1. SnFe4Ti2C (space group P4/mmm): WC (remark: doubtful) density of states within about 0.2 eV of the Fermi energy 0.327 states/eV per atom
2. CuO, nanosheet, using the SnO cell parameters: HSEsol (remark: doubtful: this k-mesh is coarse for a metal) work function 4.8 eV
3. GeO, nanosheet: DFT (r2SCAN) lowest q = 0 optical phonon frequency ν_opt (minus sign if imaginary) 130.3 cm-1
4. VMo3S6Se2 (space group Pm): GFN1-xTB (tight binding) (remark: doubtful: it relaxed to a cell whose proportions differ from the given one's by over 8%) atomic volume 17 A^3/atom
5. CuAuSb (space group P4/nmm): PW91 calculated Eg 0.0 eV
6. NiPd3Ge2Si2 (space group Pm), biaxially strained by +2% in the (001) plane, cell otherwise fixed: DFT (PBEsol) calculated Eg 0.0 eV
7. Li3Fe3NbO8 (space group R-3m), -1.5% uniaxial strain along [0001]: DFT (PBE) maximum site-projected spin moment 3.866 Bohr magnetons, E(ε) − E(0) 1.129 meV per atom, longitudinal stress in uniaxial tension (+) or compression (−) -1.936 GPa
8. GaIn2P2As (space group Imm2), (001)-plane biaxial strain: +0.75%: WC E(ε) − E(0) 0.686 meV per atom, average in-plane stress (tensile positive) 0.698 GPa